Crystal  Symmetry  System  Theory  Remark  Result
RhCoLa2O6 (11-20)  R-3  thickness t = 5.6 Å  hybrid DFT (HSE06)  -  theoretical band gap 1.60 eV
YScCS  P63mc  (11-20) surface, 3.5 Å film  DFT (r2SCAN)  -  valence band maximum below the vacuum level 3.72 eV
SnNiPdTi  F-43m  -  DFT (LDA)  -  DOS within ~0.4 eV of EF 0.701 states/eV per atom
Cs3RbAg2Bi2  Pm  -  PET-OMat-S (machine-learned potential)  -  isotropic shear modulus μ (Hill approximation) 5.35 GPa; Young's modulus (Voigt–Reuss–Hill average) 13.90 GPa; ν_VRH 0.299
A15 Mo3Ge  Pm-3n  Sn substituting for Mo, 1 in 24  DFT (r2SCAN)  -  a-axis length 4.959 angstrom; average distance from the dopant site to its 14 nearest neighbors 2.924 angstrom; relative change in mean atomic volume 1.508 %
CaScZn4  F-43m  Ag substituting for Zn, 1 in 16  r2SCAN-L  doubtful: it includes the strain energy of another functional's geometry  substitution energy 0.24 eV
Co2TiSe3  P2_1/m  ultrathin sheet, layer count 2  hybrid DFT (HSE06)  -  valence band maximum below the vacuum level 5.03 eV
RbO2 (0 1 0)  C2/c  thickness t = 6.8 Å  PET-OMAD-S (machine-learned potential)  -  surface formation energy 0.19 J/m^2
wurtz-stannite ZnAg2SiS4 (1 1 0)  -  thickness t = 10.0 Å  optB88-vdW  -  valence band maximum below the vacuum level 5.57 eV
ZrVTe4  P2/m  sheet, 1 layer  TM  -  magnetization M 0.24 Bohr magnetons per atom
ZnCd2MgSe4 (11-20)  P3m1  thickness t = 8.4 Å  HISS  -  electron affinity (EA) 3.67 eV
spinel Ga2MnO4  -  -  BEEF-vdW  not the ground state  magnetization M 0.71 Bohr magnetons per atom
Ge5S2Se2Te (11-20)  R3m  thickness t = 7.8 Å  DFT (r2SCAN)  -  surface formation energy 0.21 J/m^2
SnPb3S4 (0 1 0)  P2_1/m  thickness t = 10.3 Å  SCAN+rVV10  doubtful: it includes the strain energy of another functional's geometry  surface formation energy 0.46 J/m^2
Zn4Ni2Y (1 0 0)  I4/mmm  thickness t = 9.5 Å  r2SCAN+rVV10  -  DOS within ~0.2 eV of EF 0.498 states/eV per atom
Sn2HfS6  P-3m1  neutral hafnium monovacancy, 36-atom supercell  HSE06+D3(BJ)  doubtful: the moment doesn't fit the electron count, so bands are partly filled on this k-mesh  theoretical widest band gap in the vicinity of the Fermi level 0.420 eV; theoretical highest occupied to lowest unoccupied eigenvalue gap 0.000 eV; total magnetization of the cell 2.994 μB; largest on-site spin moment 0.333 μB
Sc2SnO2  I4/mmm  (100) surface, 5.3 Å film  DFT (r2SCAN)  -  work function φ 3.54 eV
NaCl-type SrS  -  neutral interstitial hydrogen, 32-atom supercell, S-rich conditions  MS0  doubtful: it includes the strain energy of another functional's geometry  formation energy 2.06 eV
Ga9Al6P3As10Te2  P1  far pair  PBEsol+D3(BJ)  doubtful: it includes the strain energy of another functional's geometry  pairwise interaction energy ΔE_int (positive = repulsive) -0.025 eV
V3C2 (0 1 0)  Cmcm  thickness t = 4.6 Å  DFT (r2SCAN)  -  average nearest-neighbour interatomic distance 1.930 angstrom; distance between the top and bottom atomic planes of the slab 3.685 angstrom; smallest interatomic separation 1.872 angstrom
ordered Sr0.2Ca0.8S  C2/m  neutral sulfur monovacancy (next to 5 Ca and 1 Sr), 30-atom supercell  BLYP  -  theoretical widest band gap in the vicinity of the Fermi level 2.092 eV; theoretical highest occupied to lowest unoccupied eigenvalue gap 0.298 eV
CdGaAsS  R3m  -  DFT (PBEsol)  -  elastic Debye temperature θD 279.2 K
scheelite-type TcCsO4 (1 0 0)  -  thickness t = 9.0 Å  DFT (PBEsol)  -  valence band maximum below the vacuum level 7.31 eV
MoPt5Cu4  P4/mmm  (110) surface, 5.8 Å film  vdW-DF2  -  work function φ 5.53 eV